SnO2 (P42/mnm) with F on 3.12% of the O sites (1.7×10²¹ cm⁻³), periodic array of neutral dopants, at the undoped r2SCAN lattice, no spin-orbit coupling by LAK on r2SCAN geometries (remark: not checked against measurements) → shift of the valence band maximum on doping, referenced to the host atomic cores -0.069 eV, spectral weight P$_{Km}$(k) of the valence band edge state 95 %, F share of the VB edge 0.2 %, shift of the conduction band minimum on doping, referenced to the host atomic cores -0.153 eV, band-unfolding weight of the CBM state 99 %, percentage contribution of fluorine to the conduction band minimum (CBM) 0.7 %
pristine W(110), reaction HfCp(NMe2)3 → C11H22HfN3* + H* (by C-H scission; HfCp(NMe2)3 = (cyclopentadienyl)tris(dimethylamido)hafnium) at a full inhibitor layer of benzenethiol (bound by PhSH → C6H5* + S* + ½ H2; 2.0 per nm²), less one molecule per cell,, 1.48 nm² cell by optB88-vdW//r2SCAN+rVV10 (remark: not checked against measurements) → ΔE$_{TS}$ (vs. separated reactants) -0.84 eV, ΔE‡ (from the adsorbed state) 0.51 eV, change in transition-state energy on inhibition, inhibited minus uninhibited, most favourable site on each surface 1.68 eV, reaction energy before product desorption, relative to the separated reactants -1.65 eV
amorphous In-Ga-Zn-O (In:Ga:Zn = 3:1:2), Zn atom (bonded to 4 O; 3.43 Å from the defect) at an O vacancy (charge +2; the missing O was bonded to 1 In and 3 Zn; nearest metals Zn at 2.2 Å, In at 2.3 Å, Zn at 2.5 Å, Zn at 2.5 Å and Zn at 3.4 Å) by DFT (r2SCAN) (remark: such values missed their lab check; a learned potential made the glass) → nuclear quadrupole coupling constant C_Q of ⁶⁷Zn 25.6 MHz, quadrupolar asymmetry 0.26
gas-phase reaction SiMe3(OEt) → SiMe3(OH) + C2H4 by CCSD(T)//PBE0-D3(BJ) (remark: not checked against measurements) → ΔH^‡(298 K), single step 270.3 kJ/mol